Calculated properties

formula	space group	system	theory	remark	substitution energy [eV]
ScZrRuIr	#216	tungsten substitutional on scandium, sublattice concentration 1/8	PET-OMAD-S (machine-learned potential)	-	2.76
CuBC4N4	P-43m	Ru substituting for Cu, 1 in 4	PBEsol	-	2.86
Sr2Pt3AgGe4	C222	In substituting for Ge (site 3 of 3), 1 in 12	r2SCAN+SOC	doubtful: it includes the strain energy of another functional's geometry	0.04
BeCd₃Se₄	#215	gallium substitutional on cadmium, sublattice concentration 1/12	PBEsol+D3(BJ)	doubtful: it includes the strain energy of another functional's geometry	0.97
Ba₄SiCl₄	#12	cesium substitutional on barium (next to 4 Cl and 2 Si), sublattice concentration 1/12	PBEsol	doubtful	1.05
MgCdZn₂Se₄	#8	phosphorus substitutional on selenium (next to 1 Cd, 1 Mg and 2 Zn), sublattice concentration 1/16	r2SCAN+rVV10	doubtful: it includes the strain energy of another functional's geometry	2.49
Pd8AuSn2	P-1	Ga substituting for Sn, 1 in 6	MACE-MPA-0 (machine-learned potential)	-	-0.08
tetragonal VIr	-	tantalum substitutional on vanadium, sublattice concentration 1/16	TM	doubtful: it includes the strain energy of another functional's geometry	-0.16
Nb	#194	substitutional tantalum impurity (16-fold site), sublattice concentration 1/36	MS1	doubtful: it includes the strain energy of another functional's geometry	0.12
TaCr₂	#227	copper substitutional on tantalum, sublattice concentration 1/8	MS1	doubtful: it includes the strain energy of another functional's geometry	1.17
Ca2Al2O5	Ima2	Sr substituting for Ca, 1 in 8	SevenNet-0 (machine-learned potential)	-	0.48
D022 TaAl₃	-	gold substitutional on aluminum (site 1 of 2), sublattice concentration 1/27	r2SCAN+SOC	-	0.63
In₄P₃Sb	#1	lead substitutional on indium (site 1 of 8), sublattice concentration 1/16	r²SCAN	-	1.33
Pt2Si	I4/mmm	Cu substituting for Si, 1 in 8	r2SCAN+rVV10	doubtful: the cell's symmetry or starting geometry may have kept it from a lower structure	1.53
Hf₄ZnInC₂	#187	cadmium substitutional on indium, sublattice concentration 1/4	rev-vdW-DF2	doubtful: it includes the strain energy of another functional's geometry	0.65
ScAg₃Zn₂	#194	tungsten substitutional on scandium, sublattice concentration 1/6	PET-MAD-S 1.6 (machine-learned potential)	-	3.64